We ran DFT (r2SCAN) on the tetragonal Al5Co4V(110) surface in P4/mmm, #123 (4.0 Å thick layer) and found that its ⟨dNN⟩ is 2.429 Å, its distance between the top and bottom atomic planes of the slab is 2.082 Å and its smallest interatomic separation is 2.411 Å.

When the tetragonal Rb4SSe(101) surface in P4/mmm, #123 (4.5 Å thick layer) is calculated with hybrid DFT (HSE06), the ⟨dNN⟩ is 3.393 Å, the distance between the top and bottom atomic planes of the slab is 2.313 Å and the smallest interatomic separation is 3.363 Å.

We ran DFT (r2SCAN) on the (100) surface of La3RhSe2 in I4/mmm (8.5 Å film) and found that its ⟨dNN⟩ is 2.849 Å, its distance between the top and bottom atomic planes of the slab is 6.801 Å and its smallest interatomic separation is 2.635 Å.

When the rhombohedral GaZnAu4Sc2(11-20) surface in R-3m, #166 (4.6 Å thick layer) is calculated with DFT (r2SCAN), the ⟨dNN⟩ is 2.683 Å, the distance between the top and bottom atomic planes of the slab is 2.935 Å and the smallest interatomic separation is 2.649 Å.

We ran DFT (r2SCAN) on the orthorhombic Mo2W3V3(100) surface in Immm, #71 (4.6 Å thick layer) and found that its ⟨dNN⟩ is 2.453 Å, its distance between the top and bottom atomic planes of the slab is 3.316 Å and its smallest interatomic separation is 2.310 Å.

We ran hybrid DFT (HSE06) on the trigonal Sr2RaS3(11-20) surface in P-3m1, #164 (8.7 Å thick layer) and found that its ⟨dNN⟩ is 2.924 Å, its distance between the top and bottom atomic planes of the slab is 6.837 Å and its smallest interatomic separation is 2.865 Å.

We ran DFT (r2SCAN) on the tetragonal SnCuAg2Se4(100) surface in I-42m, #121 (14.2 Å thick layer) and found that its ⟨dNN⟩ is 2.482 Å, its distance between the top and bottom atomic planes of the slab is 14.28 Å and its smallest interatomic separation is 2.388 Å.

When the orthorhombic Rh2MgSi(001) surface in Cmcm, #63 (7.0 Å thick layer) is calculated with DFT (r2SCAN), the ⟨dNN⟩ is 2.388 Å, the distance between the top and bottom atomic planes of the slab is 6.165 Å and the smallest interatomic separation is 2.263 Å.